| Crystal | Symmetry | Case | Functional | Remark | Result |
|---|---|---|---|---|---|
| polar orthorhombic (Pca2_1) ZrO2, Gd on 12.5% of cation sites, Si on 6.25% of cation sites, compensating O vacancies on 3.12% of O sites | - | fully relaxed (zero stress), one Zr26Gd4Si2O62 SQS realization, single ferroelectric domain, Voigt axes 1 ∥ long lattice vector and 3 ∥ P counted from fluorite | HSE06 hybrid DFT | not checked against measurements; the polar phase is strongly distorted | elastic constant C11 277 GPa; elastic constant C22 352 GPa; elastic constant C33 337 GPa; elastic constant C23 110 GPa; elastic constant C13 85 GPa; elastic constant C12 106 GPa |
| SeBr2⁻ + Br dissociation channel of isolated SeBr3⁻ | - | - | ωB97M-V//ωB97X-D3(BJ) | not checked against measurements | dissociation energy at 0 K 2.03 eV |
| a-In-Ga-Zn-O (In:Ga:Zn = 2:1:3) containing an H_i defect | - | - | HSE06 hybrid DFT | a learned potential made the glass; probably too shallow; leaves out levels buried in the valence band | σ of the occupied KS level of H over sites, charge -1 0.21 eV |
| aqueous Ge-O scission with H2O2 as the etching species (no O-O cleavage, Ge(OGeH3)(OH)2-OGeH3 cluster for GeO2) | - | 3 additional explicit water molecules, 1 M etchant, associative mechanism | ωB97M-V/SMD//B3LYP-D4 | this method missed its lab check; a lower path may exist | Gibbs free energy barrier at 25 °C (largest rise from the reactants or any preceding minimum) 76.1 kJ mol⁻¹; log10 of the pseudo-first-order Eyring rate constant per bond in s⁻¹ at 25 °C and 1 mol/L etchant -0.5; log10 of the dilute-limit bimolecular TST rate constant per bond in M⁻¹ s⁻¹ at 25 °C -0.5 |
| In2O3 with an amorphous structure | - | In atom (bonded to 5 O; 3.45 Å from the defect) at interstitial H (charge -1; as H on metal; nearest metals In at 1.8 Å, In at 1.9 Å, In at 2.8 Å, In at 2.9 Å and In at 3.5 Å) | r2SCAN meta-GGA | such values missed their lab check, which had only other elements; a learned potential made the glass; usually not the lowest form at this charge | ¹¹⁵In nuclear quadrupole coupling constant (C_Q) -134 MHz; EFG asymmetry parameter η 0.23 |
| amorphous hydrogenated silicon carbonitride (a-SiCN:H) containing 39 at.% hydrogen (Si36N22C28H54 model) | - | reaction Si-C + HBr → Si-Br + H-C of one molecule with one Si-C bond, representative scissile bond of 1.89 Å, attacked Si center bearing 3 N and 1 C, departing C bearing 2 H and 2 Si, angled 107°, 110° and 115° from that bond | r2SCAN+rVV10 | the glass is a bond-switching model | theoretical electronic gap of the cell at k = 0 before the gas molecule enters 3.89 eV |
| model 4 of SiO2 on polar 4H-SiC surfaces | - | regular C-C bond with added H (charge -1; 0.5 Å into the 4H-SiC from the interface at the Si face (0001) of 4H-SiC; nearest its centre are C at 0.5 Å, H at 1.0 Å and C at 1.2 Å) in a stack | PBEsol on HSE06 geometries | atoms' shifts narrowly missed their lab check; one small model of the interface; the named bond stays whole, and another breaks | initial-state contribution to the defect-induced Si 2p binding-energy shift of an atom 2.8 Å from the defect's center -0.63 eV; initial-state contribution to the defect-induced C 1s binding-energy shift of an atom 2.9 Å from the defect's center -0.42 eV; initial-state contribution to the defect-induced Si 2p binding-energy shift of an atom 2.9 Å from the defect's center -0.39 eV; initial-state contribution to the defect-induced O 1s binding-energy shift of an atom 3.0 Å from the defect's center -0.40 eV; initial-state contribution to the defect-induced C 1s binding-energy shift of an atom 3.2 Å from the defect's center -2.75 eV; initial-state contribution to the defect-induced O 1s binding-energy shift of an atom 3.2 Å from the defect's center -0.39 eV |
| gas-phase reaction AlH3(PH3) → AlH3 + PH3 | - | - | a collision-limit estimate on ωB97M(2)//PBE0-D3(BJ) | not checked against measurements | log10 of the upper-bound first-order rate constant (s⁻¹) in the high-pressure limit at 200 °C 10.3; log10 of the upper-bound first-order rate constant (s⁻¹) in the high-pressure limit at 300 °C 11.3; log10 of the upper-bound first-order rate constant (s⁻¹) in the high-pressure limit at 400 °C 11.9 |
| oxidative addition Co(CO)3(g) + N2H4(g) → Co(NH2)2(CO)3(g) | - | - | ωB97X-D3(BJ) | - | entropy of the doublet transition state relative to the separated reactants at 298 K and 1 bar -163.1 J/(mol K); ZPE correction to the doublet barrier height measured from the isolated reactants -0.2 kJ mol⁻¹ |
| platinum | Fm-3m | Co on Pt's site at the intrinsic stacking fault on (111) | r2SCAN meta-GGA | this method probably overstates the magnetism | Bader charge on Co at the site closest to the fault plane 0.81 e; shortest interatomic distance from Co at the site adjacent to the fault plane (closest site) 2.744 Å; Bader charge on Co in the bulk-like region far from the fault 0.80 e; shortest interatomic distance to Co at a site far from the fault 2.736 Å; relaxation volume at a bulk-like site far from the fault plane -2.8 Å³ |
| CCHCHC/Rh(111) | - | - | rev-vdW-DF2 | this method missed its lab check | formation energy with CH4(g) and H2(g) as reference states 3.97 eV |
| aqueous cleavage of the Si-O bond of Si(OSi(OH)3)F2-OSi(OH)3 (a cluster model of SiO2) by OH⁻ | - | 3 additional explicit water molecules, 1 M etchant, associative mechanism | B3LYP-D4/C-PCM | this method missed its lab check | G(top) − G(bottom) at 25 °C for the two points that set the ωB97M-V barrier 49.2 kJ mol⁻¹ |
| ditungsten carbide | P-31m | Ru diffusion via vacancies, occupying the W lattice site, associated with a missing W atom | HSE06 on r2SCAN geometries | not checked against measurements; a hybrid on so coarse a k-mesh is unreliable in a metal; activation energies built on it missed their lab check | diffusion barrier along [001] 3.18 eV |
| HfO2/SiO2 on Si0.75Ge0.25(001) strained to Si | - | Ge atom (bonded to 2 Si at 2.36 to 2.38 Å, 1 Ge at 2.44 Å and 1 Sb at 2.63 Å; bonded to the added Sb; 1.8 Å into the Si0.75Ge0.25 from the Si0.75Ge0.25/SiO2 interface at the channel's lower face) at a Si dangling bond (backed by two Ge and one O) with Sb in place of the Si (charge 0; at the Si0.75Ge0.25/SiO2 interface at the channel's lower face) in a stack | r2SCAN ΔSCF on HSE06 geometries | atoms' shifts narrowly missed their lab check; one small model of the interface; the alloy is an ordered stand-in | change in the same atom's Ge 2p binding energy on introducing the defect 0.06 eV |
| clean (101) surface of TiO2 (anatase, I4_1/amd) | - | etch step PF3(g) → F (on 1 Ti) + PF2 (on 1 O and 1 Ti) (PF3 breaking its P-F bond), 1.16 nm² surface cell | HSE06-D3(BJ)//r2SCAN+rVV10 | not checked against measurements | barrier height ΔE‡ above the adsorbed pre-reaction complex 0.79 eV; energy of the transition state with respect to the infinitely separated reactants 0.28 eV; backward activation energy E_a,b 1.44 eV; ΔE‡_overall (maximum of E_j − E_i with state j after state i) 0.79 eV |
| aqueous-phase deprotonation step [WO2(C2H4NO2)(OH)(H2O)] → [WO2(C2H4NO2)(OH)2]⁻ + H⁺ | - | ligand, in any protonation state: glycinate | ωB97M-V/C-PCM//B3LYP-D4 with no outer waters and a literature proton hydration energy | the same calculation in ωB97M-V/SMD missed its lab check | −log₁₀ K_a (T = 25 °C) 0.0 |
| isolated neutral Rb–I atom pair | - | putative electronic ground state | scalar-relativistic r2SCAN | - | splitting between the two lowest-energy electron configurations found (R = 0.4 Å) 0.67 eV; splitting between the two lowest-energy electron configurations found (R = 0.5 Å) 0.21 eV; splitting between the two lowest-energy electron configurations found (R = 0.6 Å) 0.49 eV; splitting between the two lowest-energy electron configurations found (R = 0.7 Å) 0.79 eV; splitting between the two lowest-energy electron configurations found (R = 0.8 Å) 0.74 eV; splitting between the two lowest-energy electron configurations found (R = 0.9 Å) 0.70 eV |
| F/NH-terminated amorphous Si3N4 (4.3 F nm⁻², 4.3 NH nm⁻²) | - | reaction HfCp(NMe2)3 → Hf(C5H5)(NMe2)2* + NMe2* (opening one of the surface's Si-N bonds; HfCp(NMe2)3 = (cyclopentadienyl)tris(dimethylamido)hafnium), 1.16 nm² supercell | r2SCAN+rVV10 | crowded by its periodic images; one patch of a glass that a learned potential made; the saddle covers only part of the step; the slab has a lower form | Bader charge of the reacting Si atom at the transition state 3.12 e; Bader charge of the reacting Hf atom at the transition state 2.36 e |
| amorphous In-Ga oxide (In:Ga = 1:1) | - | Ga atom (bonded to 4 O; 3.79 Å from the defect) at an O vacancy (charge +2; the missing O was bonded to 3 In and 1 Ga; nearest metals In at 2.2 Å, Ga at 2.3 Å, In at 2.5 Å, In at 2.6 Å and Ga at 3.8 Å) | r2SCAN meta-GGA | not checked against measurements; a learned potential made the glass; without the cell's charged background, about 0.2 eV higher per unit of positive charge; with the core hole its sign may differ | initial-state gallium 1s core-electron binding energy minus its mean value in the film without defects -0.09 eV; ΔE_B(Ga 1s, initial state) with respect to the same site in the defect-free cell 0.10 eV |
| a-In–Ga–Zn–O with cation ratio In:Ga:Zn = 5:1:3 | - | O atom (bonded to 3 In and 1 Ga; 3.13 Å from the defect) at an O vacancy (charge 0; the missing O was bonded to 3 In and 1 Zn; nearest metals In at 1.7 Å, In at 1.8 Å, In at 2.7 Å, Zn at 2.7 Å and In at 3.6 Å) | HSE06 on r2SCAN geometries | such values missed their lab check; a learned potential made the glass; the sign means little, as η is near 1 | ¹⁷O quadrupole coupling C_Q (eQV_zz/h) 2.66 MHz |
| gas-phase dissociation FeCpH⁻ → FeH⁻ + Cp | - | - | ωB97M-V//ωB97X-D3(BJ) | not checked against measurements | dissociation energy at 0 K 3.68 eV |
| Si–O cleavage by H3PO4 at SiF2-O in the SiF2O(SiH2O)2 ring (strained-SiO2 cluster model, aqueous) | - | 3 additional explicit water molecules, 1 M etchant, associative mechanism | LC-ωPBE-D3(BJ)/SMD//B3LYP-D4 | this method missed its lab check; the change with temperature is unreliable | log10 of the pseudo-first-order Eyring rate constant per bond in s⁻¹ at 80 °C and 1 mol/L etchant 4.3; log10 of the pseudo-first-order Eyring rate constant per bond in s⁻¹ at 160 °C and 1 mol/L etchant 4.0 |
| the reaction MoCp2(NH)* + H* → MoCp(NH)* + CpH* on Mo/N-terminated β-Mo2N(001) | - | - | harmonic transition-state theory on RPBE//rev-vdW-DF2 | a lower path, on which other bonds change too, may exist | common logarithm of the rate constant of the back reaction in s⁻¹ per site, at 300 °C and unit coverages -7.6 |
| reaction Ru(CH3NC(CH3)NCH2)(Me-amd)(CO)2* → Ru(Me-amd)(CO)2* + CH3NC(CH3)NCH2* on Al-terminated RuAl(100) | - | Me-amd: N,N'-dimethylacetamidinate | optB88-vdW//rev-vdW-DF2 | this method puts whole depositions too far uphill | reaction energy E_rxn, non-interacting separate adsorbates -1.19 eV |